First-principles data

optB88-vdW//rev-vdW-DF2 run on Al(EtCp) adsorbed on Al/Ru-terminated RuAl(110) (remark: the same calculation in rev-vdW-DF2 missed its lab check on binding energies) finished: ΔG of adsorption at 200 °C and a pressure of 10 Pa, harmonic adsorbate model = -1.81 eV, ΔG of adsorption at 300 °C and a pressure of 10 Pa, harmonic adsorbate model = -1.53 eV, ΔG of adsorption at 400 °C and a pressure of 10 Pa, harmonic adsorbate model = -1.25 eV
RPBE//rev-vdW-DF2 run on Hacac adsorbed on Al-terminated Ni2Al3(10-11), Hacac: acetylacetone (enol) (remark: the same calculation in rev-vdW-DF2 missed its lab check on binding energies) finished: ΔG of adsorption at 200 °C and a pressure of 10 Pa, harmonic adsorbate model = 0.04 eV, ΔG of adsorption at 300 °C and a pressure of 10 Pa, harmonic adsorbate model = 0.35 eV, ΔG of adsorption at 400 °C and a pressure of 10 Pa, harmonic adsorbate model = 0.66 eV
r2SCAN+rVV10//rev-vdW-DF2 run on Cu(dmap)2 adsorbed on Al/Cu-terminated η2-CuAl(001) (axes b < c < a), dmap: 1-dimethylamino-2-propoxide (remark: the same calculation in rev-vdW-DF2 missed its lab check on binding energies) finished: ΔG of adsorption at 200 °C and a pressure of 10 Pa, harmonic adsorbate model = -3.64 eV, ΔG of adsorption at 300 °C and a pressure of 10 Pa, harmonic adsorbate model = -3.32 eV, ΔG of adsorption at 400 °C and a pressure of 10 Pa, harmonic adsorbate model = -3.00 eV
optB88-vdW//rev-vdW-DF2 run on Al(C2H5)2Cp adsorbed on Al-terminated NiAl(100) (remark: the same calculation in rev-vdW-DF2 missed its lab check on binding energies; an adsorbate's ring lies on the surface, and has nearly left its metal) finished: ΔG of adsorption at 200 °C and a pressure of 10 Pa, harmonic adsorbate model = -1.48 eV, ΔG of adsorption at 300 °C and a pressure of 10 Pa, harmonic adsorbate model = -1.15 eV, ΔG of adsorption at 400 °C and a pressure of 10 Pa, harmonic adsorbate model = -0.82 eV